Simulation summary

carbon on the oxygen site with added hydrogen near the interface of a-Al2O3 on a-InGaZnO4, 1.2 Å deep in a-InGaZnO4, measured from interface 1 / hybrid DFT (HSE06) (remark: one site in one model; this method missed its lab check) / C-13 Fermi contact hyperfine constant A_iso of the most spin-polarized atom, charge state +4 44.8 MHz
a Si vacancy near the interface of Al2O3 on 4H-SiC(0001), 5.9 Å into the 4H-SiC from interface 1, the Si face, (0001), of 4H-SiC against Al2O3, at a site bonded to 4 C / hybrid DFT (HSE06) (remark: one site in one model; this method missed its lab check) / C-13 Fermi contact hyperfine constant A_iso of the most spin-polarized atom, charge state -2 60.6 MHz